DFT results

When TiAlSe₃ in #194 is calculated with r2SCAN+rVV10, the volume is 22.5 Å³/atom. When Al₂Zn₃Ni₈Sc₃ in #221 is calculated with DFT (r2SCAN), the volume is 13.0 Å³/atom. We ran DFT (r2SCAN) on CdZr2O2 in I4/mmm and found that its volume is 16.0 Å³/atom. We ran DFT (r2SCAN) on CrRu4Ga2Al in R-3m and found that its volume is 13.4 Å³/atom. When SrAcFeTaO6 in P-1 is calculated with r2SCAN+U, the volume is 13.3 Å³/atom. We ran r2SCAN+rVV10 on Sn₂SiO₄ in #3 and found that its volume is 15.2 Å³/atom. We ran DFT (r2SCAN) on Sn₁₂Fe₄ThSr₃ in #223 and found that its volume is 23.9 Å³/atom. We ran r2SCAN+rVV10 on BiGeSe₄ in #14 and found that its volume is 29.6 Å³/atom.